Computed values

1. orthorhombic ScIn3Bi2O4 (Amm2): DFT (PBEsol) (remark: doubtful: the cell and its end members may not have kept one structure) energy of mixing from Sc2BiO2 and In2BiO2 in the I4/mmm structure 7.585 meV/atom